Simulation summary

hexagonal La2Ni3Ga [P6_3/mmc] by r²SCAN => size of the Ga NMR quadrupolar coupling CQ 36.6 MHz, Ga NQR frequency ν_NQR (highest line) 18.3 MHz
orthorhombic YRh5P2 [Immm] by r²SCAN => yttrium 4d density of states at the Fermi energy per eV per yttrium atom 0.54, rhodium 4d density of states at the Fermi energy per eV per rhodium atom 0.59, phosphorus 3p density of states at the Fermi energy per eV per phosphorus atom 0.22